r²SCAN predicts that tetragonal MnZnGe (P4/nmm, tetragonal) (remark: the magnetic order is undecided) has a magnetic moment of 0.00 μB per atom.
derived from diffusion Monte Carlo on cohesion (with LDA's fixed nodes) and from the RPA on formation and cohesion (on r²SCAN's orbitals) predicts that lacroixite (NaAl(PO4)F) has a shortfall of the RPA's cohesive energy of 0.27 eV per atom.
r²SCAN+rVV10 gives chalcopyrite zinc silicon arsenide a magnetic moment of 0.00 μB per atom.
r²SCAN+U predicts that tetragonal Sr2MnZrO6 (I4/m, tetragonal) has a largest atomic moment of 2.58 μB, a magnetisation of 0.00 T and a lead of parallel spins over the best other order of -13 meV per magnetic atom.
r²SCAN gives triclinic RaSiO3 (P-1, triclinic) a magnetic moment of 0.00 μB per atom.
HSE gives orthorhombic Ca3C3Cl2 (Cmcm, orthorhombic) a calculated band gap of 2.00 eV.
r²SCAN gives tetragonal MnPt8 (I4/mmm, tetragonal) a largest atomic moment of 4.06 μB, a magnetisation of 0.48 T, a size of the spin polarisation at Fermi level of 12 % and a lead of parallel spins over the best other order of 14 meV per magnetic atom.
diffusion Monte Carlo on cohesion (with LDA's fixed nodes) gives MgB4 (Pnma) a cohesive energy by diffusion Monte Carlo of 5.27 eV per atom.
r²SCAN predicts that orthorhombic MgCrVO4(110) surface (Imma, orthorhombic) has a surface energy of 1.58 J/m².
r²SCAN+rVV10 predicts that orthorhombic Ba2IrO5 (Pnma, orthorhombic) (temperature: 300) (remark: without scattering by spins) has a lattice thermal conductivity in its best direction at 300 K by the Boltzmann equation in r2SCAN of 2.95 W/(m K), a mean lattice thermal conductivity with one isotope of each element at 300 K by the Boltzmann equation in r2SCAN of 2.03 W/(m K), a lattice thermal conductivity along a at 300 K by the Boltzmann equation in r2SCAN of 1.64 W/(m K), a lattice thermal conductivity along b at 300 K by the Boltzmann equation in r2SCAN of 2.95 W/(m K) and a lattice thermal conductivity along c at 300 K by the Boltzmann equation in r2SCAN of 1.46 W/(m K).
HSE gives orthorhombic Bi2TiO5 (Cmc21, orthorhombic) a calculated least direct gap of 3.92 eV.
r²SCAN gives trigonal Mg2Al2Se4S (P-3m1, trigonal) a formation energy of -1.25 eV per atom.